r²SCAN+rVV10 gives the cubic Cl<sub>6</sub>Cs<sub>2</sub>ErNa(110) surface (space group #225) a CO adsorption energy E<sub>ads</sub> from the exchange-correlation functional used in this trial of -0.25 eV.

r²SCAN gives orthorhombic Ni<sub>2</sub>RhZn<sub>2</sub> (space group #65) (remark: the magnetic order is undecided) a largest site-resolved magnetic moment of 0.74 μB, a J<sub>s</sub> of 0.16 T, a Fermi-level spin polarization magnitude of 56 % and a FM stabilisation energy against the most favourable competing order of 7 meV per magnetic atom.

r²SCAN predicts that tetragonal Ir<sub>2</sub>Si<sub>2</sub>U (space group #139) has a heat of formation of -0.98 eV atom⁻¹.

HSE06 predicts that monoclinic BeLiN (space group #14) has a computed lowest direct bandgap of 3.22 eV.